Compound	Space group	System	Functional	Remark	Result
HfCs₂Br₅I	I4mm	-1% uniaxial strain parallel to [110]	PET-OMat-S (machine-learned potential)	-	energy relative to the unstrained cell 0.106 meV/atom; uniaxial stress, positive in tension -0.084 GPa
Al₄NAs₃	Amm2	biaxially strained by +1.5% in the (001) plane	PBEsol	-	energy relative to the unstrained cell 2.301 meV/atom; mean in-plane stress, positive in tension 1.302 GPa
GaIn₅AsPSb₄	Cm	-0.5% uniaxial strain parallel to [100]	PET-MAD-S 1.6 (machine-learned potential)	-	energy relative to the unstrained cell 0.106 meV/atom; uniaxial stress, positive in tension -0.217 GPa
Ru₂SrO₆	P3̄1m	biaxially strained by -4.5% in the (0001) plane	PBEsol	-	energy relative to the unstrained cell 39.55 meV/atom; mean in-plane stress, positive in tension -9.484 GPa
NbLaCa₂O₆	R3	biaxially strained by -2% in the (0001) plane	PBEsol	-	energy relative to the unstrained cell 8.909 meV/atom; mean in-plane stress, positive in tension -5.085 GPa
germanium(IV) sulfide	P3₁21	biaxially strained by +1.5% in the (0001) plane	CHGNet 0.3.0 (machine-learned potential)	-	energy relative to the unstrained cell 0.964 meV/atom; mean in-plane stress, positive in tension 0.336 GPa
Mg₂SrCs₂S₄	C2/m	+1.6% biaxial strain in (001), no Poisson relaxation	PBEsol	-	energy relative to the unstrained cell 3.147 meV/atom; mean in-plane stress, positive in tension 1.058 GPa
ZnSiN2	R-3m	+1.5% uniaxial strain along [0001]	r2SCAN	-	energy relative to the unstrained cell 3.047 meV/atom; uniaxial stress, positive in tension 7.508 GPa
cesium lead tribromide	R3̄c	biaxially strained by -3% in the (0001) plane	PBEsol	-	energy relative to the unstrained cell 6.174 meV/atom; mean in-plane stress, positive in tension -0.804 GPa
AlGaB₂N₄	Cm	biaxially strained by -1.6% in the (100) plane	SevenNet-l3i5 (machine-learned potential)	-	energy relative to the unstrained cell 7.620 meV/atom; mean in-plane stress, positive in tension -9.283 GPa
rocksalt tantalum monocarbide	Fm3̄m	+4.5% uniaxial strain parallel to [110]	HSE06	doubtful	energy relative to the unstrained cell 34.45 meV/atom
CsCl-type potassium hydride	Pm3̄m	biaxially strained by +1.2% in the (001) plane	PET-OMat-S+D3(BJ) (machine-learned potential)	-	energy relative to the unstrained cell 0.950 meV/atom; mean in-plane stress, positive in tension 0.655 GPa
akimotoite (MgSiO3)	R-3	+6.75% shear strain between [11-20] and [0001]	rigid-ion Morse (force field)	-	energy relative to the unstrained cell 8.990 meV/atom; shear stress 4.674 GPa
low-pressure magnesium boron nitride	-	biaxially strained by +1% in the (112̄0) plane	vdW-DF2	-	energy relative to the unstrained cell 1.456 meV/atom; mean in-plane stress, positive in tension 1.904 GPa
CdBeSeTe	Pmm2	under uniaxial strain of +1.5% in the [001] direction, other dimensions fixed	PBEsol	-	energy relative to the unstrained cell 1.432 meV/atom; uniaxial stress, positive in tension 1.263 GPa
Zr₃SeS₅	R3	biaxially strained by +1% in the (0001) plane	rVV10	-	energy relative to the unstrained cell 2.118 meV/atom; mean in-plane stress, positive in tension 1.414 GPa
SnGe₅N₈	F4̄3m	biaxially strained by -0.8% in the (001) plane	PBEsol	-	energy relative to the unstrained cell 1.413 meV/atom; mean in-plane stress, positive in tension -2.717 GPa
B3N2P	I-4m2	+0.75% biaxial strain in the (110) plane	PET-MAD-S 1.6 (machine-learned potential)	-	energy relative to the unstrained cell 1.706 meV/atom; mean in-plane stress, positive in tension 4.677 GPa
ilmenite LN	-	under +1.5% shear between [11̄00] and [112̄0]	rev-vdW-DF2	-	energy relative to the unstrained cell 0.454 meV/atom; shear stress 0.865 GPa
Cu₃Pt₂	R3̄m	biaxially strained by -2.4% in the (0001) plane	SevenNet-l3i5 (machine-learned potential)	-	energy relative to the unstrained cell 19.51 meV/atom; mean in-plane stress, positive in tension -10.07 GPa
ramsdellite titania	-	biaxially strained by +1.2% in the (100) plane	PBEsol	-	energy relative to the unstrained cell 2.305 meV/atom; mean in-plane stress, positive in tension 2.676 GPa
HZO	Pc	biaxially strained by -0.5% in the (001) plane	PBEsol	-	energy relative to the unstrained cell 0.718 meV/atom; mean in-plane stress, positive in tension -2.069 GPa
InCd₂KSe₄	I4̄2m	biaxially strained by +1% in the (001) plane	r2SCAN	-	energy relative to the unstrained cell 0.234 meV/atom; mean in-plane stress, positive in tension 0.139 GPa
tetradymite-type Bi₂Se₂Te	-	under +3.6% shear between [11̄00] and [112̄0]	PET-OMat-S+D3(BJ) (machine-learned potential)	-	energy relative to the unstrained cell 2.593 meV/atom; shear stress 0.794 GPa
LaH₂I	P3̄m1	under +3.6% shear between [112̄0] and [0001]	LDA	-	energy relative to the unstrained cell 0.658 meV/atom; shear stress 0.290 GPa
gallium monoxide	Immm	biaxially strained by +1.5% in the (001) plane	GFN1-xTB (tight binding)	doubtful: it relaxed to a cell whose proportions differ from the given one's by over 8%	energy relative to the unstrained cell 3.211 meV/atom; mean in-plane stress, positive in tension 2.329 GPa
zincblende indium(III) phosphide	-	under +2.4% shear between [110] and [001]	WC	-	energy relative to the unstrained cell 1.983 meV/atom; shear stress 1.044 GPa
zincblende zinc sulphide	F4̄3m	biaxially strained by +1.6% in the (110) plane	PBEsol	-	energy relative to the unstrained cell 4.459 meV/atom; mean in-plane stress, positive in tension 2.299 GPa
PbBrI	R3̄m	biaxially strained by +1% in the (0001) plane	LDA	-	energy relative to the unstrained cell 0.668 meV/atom; mean in-plane stress, positive in tension 0.297 GPa
Te₂Se	R3m	-3% biaxial strain in (0001), no Poisson relaxation	rev-vdW-DF2	-	energy relative to the unstrained cell 15.62 meV/atom; mean in-plane stress, positive in tension -2.856 GPa
Al2Se2Te	I41md	-4.5% uniaxial strain along [100], other dimensions held	rSCAN	-	energy relative to the unstrained cell 13.07 meV/atom; uniaxial stress, positive in tension -3.173 GPa
AuKSe₂	P4/mbm	biaxially strained by -3% in the (100) plane	optB88-vdW	-	energy relative to the unstrained cell 10.05 meV/atom; mean in-plane stress, positive in tension -2.016 GPa